a-InGaZnO4 (cooling rate 3 K/ps), In atom (neighbours O at 2.14, 2.14, 2.17, 2.20 and 2.23 Å; nearest metal Zn at 3.13 Å; 2.63 Å from the defect) at interstitial H (charge +1; as a hydroxyl; nearest metals Ga at 2.3 Å, Ga at 2.4 Å, In at 2.6 Å, Ga at 3.0 Å and Ga at 3.0 Å) by LAK ΔSCF on r²SCAN geometries (remark: not checked against measurements; a learned potential made the glass; without the cell's charged background, about 0.2 eV higher per unit of positive charge) → In 3d XPS binding energy shift vs. the mean over In atoms in the defect-free film 0.60 eV
beta-Si3N4 in P63/m, Mn on Si's site, charge +1, spin 1, about Cs symmetry, nucleus: Si with 4 N at 1.72 to 1.78 Å, 3.02 Å from the atom with the most spin by r²SCAN on HSE06 geometries → Voronoi spin population of the atom 0.007 electrons
Sn-alloyed polar Pca2₁ HfO2 with Sn on 6.25% of cation sites, stress-free, one quasi-random Hf30Sn2O64 cell, uniform polarization reversal through the tetragonal structure by r²SCAN+rVV10 (remark: not checked against measurements) → ferroelectric switching energy barrier 85.0 meV per formula unit, E_reversed − E_initial (dopants fixed in place) 0.6 meV per formula unit, spontaneous polarization Ps (half the switched charge along c) 52.7 μC cm⁻²
cubic BAs in F-43m, interstitial W by DD-RSH-CAM (remark: a lower state may be missing; this method missed its lab check on levels) → emission bandwidth at 300 K for electron capture by a center of charge +1 0.20 eV
MoF2* → MoF* + F* on Mo(110) already carrying 6.2 × 10¹⁴ O adatoms/cm², 1.12 nm² cell by harmonic transition-state theory on r²SCAN+rVV10//rev-vdW-DF2 (remark: the same calculation in rev-vdW-DF2 missed its lab check on clean surfaces' barriers; the layer rearranges into a higher form than its reference, and a lower one may exist) → log₁₀ of the forward rate constant kf (s⁻¹) at 200 °C 7.5, log₁₀ of the forward rate constant kf (s⁻¹) at 300 °C 8.5, log₁₀ of the forward rate constant kf (s⁻¹) at 400 °C 9.2, log10 of the backward rate constant in site⁻¹ s⁻¹ at 300 °C and unit coverages 8.0
the gas-phase dissociative electron attachment e⁻ + MeCHO → CH2CHO + H⁻, parent molecule: acetaldehyde by CCSD(T)//ωB97X-D3(BJ) (remark: not checked against measurements) → thermodynamic threshold (T = 0 K) 3.34 eV
amorphous mixed oxide of indium, gallium and zinc in the atomic proportions 5:1:6, O atom (bonded to 1 In, 1 Ga and 2 Zn; 2.98 Å from the defect) at an O vacancy holding one H (charge +1; as H on metal; the missing O was bonded to 1 In, 1 Ga and 2 Zn; nearest metals Zn at 1.9 Å, In at 2.0 Å, Ga at 2.9 Å, Zn at 3.5 Å and Zn at 3.6 Å) by HSE06 on r²SCAN geometries (remark: such values missed their lab check; a learned potential made the glass; includes a lasting rearrangement of the glass; the sign means little, as η is near 1) → oxygen-17 quadrupolar coupling C_Q -3.03 MHz
α-aluminum trifluoride, S substitutional on F (S_F) by DD-RSH-CAM (remark: an unsure finite-size correction; the carriers may be the host's own; a charge may not be stable; the host's gap may be too wide; this method missed its lab check) → (+4/+5) defect level above the top of the valence band 4.41 eV, (+4/+5) defect level below the bottom of the conduction band 11.10 eV
the gas-phase dissociative electron attachment e⁻ + As(SiH3)3 → As(SiH3)2⁻ + SiH3 by B2GP-PLYP-D3(BJ)//ωB97X-D3(BJ) (remark: not checked against measurements) → thermodynamic threshold (T = 0 K) 0.77 eV
the Mo vacancy on Mo/Si-terminated A15 Mo3Si(100), ideal cut, lowest-energy termination by r²SCAN (remark: not checked against measurements) → Vineyard attempt frequency (along the faster of two perpendicular surface axes) 120 THz, magnitude of the saddle's imaginary frequency (along the faster of two perpendicular surface axes) 3.2 THz
Mo interstitial in hydrogenated amorphous silicon carbonitride (a-SiCN:H, 39 at.% H), Fermi level at mid-gap by PBEsol on r²SCAN geometries (remark: not checked against measurements; the glass is a bond-switching model; no lower charge was tried; this method may prefer other sites) → energetically favoured charge state 0.00 e
gaseous Zr(OMe)4, name: tetramethoxozirconium by ωB97X-D3(BJ) → net Hirshfeld charge on the Zr atom 0.87 e, net charge of each methoxo ligand from Hirshfeld analysis -0.22 e
V3PN in Cmcm, (111) top surface, current along [1-10], single crystal with fully diffuse surfaces by r²SCAN + a Boltzmann size-effect model (remark: not checked against measurements; its bulk resistivity comes from a calculation that missed its lab check; the mean free path is too short for Boltzmann transport to be reliable) → electrical resistivity at T = 295 K for a square cross-section interconnect line with 5 nm width 128 μΩ-cm, electrical resistivity at T = 295 K for a square cross-section interconnect line with 10 nm width 108 μΩ-cm, electrical resistivity at T = 295 K for a square cross-section interconnect line with 20 nm width 98.9 μΩ-cm
NH2/H-terminated AlN(10-10) (one NH2 per surface Al, one H per surface N), etch step *Al + *NH2 + HF(g) + H2O(g) → *Al-F + H2O(g) + NH3(g) (HF turning NH2 into NH3, with H2O as the proton's relay), 0.93 nm² cell by RPBE//r²SCAN+rVV10 (remark: not checked against measurements) → activation barrier (from an intermediate) 0.51 eV, barrier height relative to the separated reactants -0.26 eV, reverse activation barrier with respect to the adsorbed final state 0.23 eV
BN in F-43m, vanadium (V, which isn't a vacancy) on B's site, in its lowest form at each charge by r²SCAN (remark: not checked against measurements) → (-1/0) defect level above the top of the valence band 4.93 eV, shift per unit pressure of the (0/-1) defect level measured from the valence band edge, ET − EV 8 meV/GPa, shift per unit pressure of the (0/-1) trap depth measured from the conduction band edge, EC − ET -5 meV/GPa
gaseous ScCp2(nPr) by PBE0-D3(BJ) → dipole moment of the molecule, μ 0.70 D, ε_HOMO -5.84 eV, calculated HOMO/LUMO gap, ΔEH-L 4.77 eV, zero-point vibrational energy (ZPVE) 685.0 kJ mol⁻¹, standard molar entropy S°_m(298 K) 492 J/(mol K), harmonic wavenumber of the most intense infrared absorption 804 cm⁻¹